First-principles data

H-covered Si(110) with one adatom bound to each topmost Si, etch step (*Si)SiF3 + HF(g) + NH3(g) → *SiH + NH3(g) + SiF4(g) (HF breaking the last Si-Si back bond, with NH3 as the proton's relay; once the site has reacted with 2 HF), 1.25 nm² cell
functional: r²SCAN+rVV10
remark: may include the relief of strain in an etched pit
Si–H distance of the newly created bond at the product geometry: 1.49 Å